Computed values

1. the gas-phase dissociative ionization e⁻ + TiOCl → TiO⁺ + Cl + 2 e⁻: ωB97M-V//ωB97X-D3(BJ) (remark: not checked against measurements) 0 K thermochemical threshold energy 11.47 eV